DFT results

Calculations on the reaction Hf(NMe2)4 → C8H23HfN4* + H* (by C-H scission; Hf(NMe2)4 = tetrakis(dimethylamido)hafnium) at a full inhibitor layer of ethanol (bound by EtOH → C2H5O* + ½ H2; 6.7 per nm²) on clean W(110) surface (1.48 nm² of surface per supercell) with r²SCAN+rVV10 (remark: not checked against measurements; a product has no bond to the surface, and might desorb; the inhibitors move aside, over an unknown barrier) yield a reaction energy (from the separated reactants to the adsorbed products) of 0.33 eV.
Calculations on KNb4O5F [P4/mmm, tetragonal] (r2SCAN lattice parameters and atomic positions) with DFT (PBEsol) yield a mean Fermi velocity of 4.60 ×10⁵ m/s.
With rev-vdW-DF2, we obtain for the reaction CHNH2* → CNH2* + H* on Rh(111) (remark: this method missed its lab check) an activation barrier from the adsorbed reactant of 0.44 eV.
Calculations on an O atom (bonded to 2 In and 2 Zn; 3.07 Å from the defect) at interstitial H (charge -1; as H on metal; nearest metals In at 1.7 Å, Ga at 2.7 Å, Zn at 3.0 Å, Zn at 3.3 Å and Ga at 3.5 Å) in InGaZnO4 (amorphous, low density, 5.24 g/cm³) with HSE06 on r²SCAN geometries (remark: such values missed their lab check; a learned potential made the glass; usually not the lowest form at this charge; the sign means little, as η is near 1) yield a quadrupole coupling C_Q of ¹⁷O of 3.63 MHz.